Computed values

InSb-I, point defect Li(In) by HSE06 → distance from the Li atom to its nearest neighbour, Sb (charge -2) 2.62 Å, displacement of the Li atom from the lattice site (charge -2) 0.22 Å